Computed values

At the r2SCAN+rVV10 level, CsCuBr₃ (No. 20) shows a density-of-states mass of conduction electrons of 6.1 m_e, an effective density of states for electrons at T = 300 K of 3.7e+20 per cm³, an energy separation to the next conduction band of the same spin of 0.00 eV, an effective hole mass of 2.2 m_e, a hole density-of-states effective mass of 2.3 m_e and an effective valence band density of states (300 K) of 8.7e+19 per cm³.

At the r²SCAN level, LiCuF₃ (No. 9) shows a density-of-states mass of conduction electrons of 18 m_e, an effective density of states for electrons at T = 300 K of 1.9e+21 per cm³, an energy separation to the next conduction band of the same spin of 0.00 eV, an effective hole mass of 14 m_e, a hole density-of-states effective mass of 16 m_e and an effective valence band density of states (300 K) of 1.5e+21 per cm³.

According to r²SCAN, HgZr(AsO₄)₂ (No. 12) has a density-of-states mass of conduction electrons of 0.67 m_e, an effective density of states for electrons at T = 300 K of 1.4e+19 per cm³, an energy distance from the lowest conduction band to the next of 1.41 eV, an effective hole mass of 2.9 m_e, a hole density-of-states effective mass of 3.0 m_e and an effective valence band density of states (300 K) of 1.3e+20 per cm³.

At the r2SCAN+rVV10 level, Rb₂CeBr₈ (No. 12) shows a density-of-states mass of conduction electrons of 31 m_e, an effective density of states for electrons at T = 300 K of 4.3e+21 per cm³, an energy distance from the lowest conduction band to the next of 0.14 eV, an effective hole mass of 2.0 m_e, an in-plane hole effective mass of 8.8 m_e and a hole density-of-states effective mass of 3.5 m_e.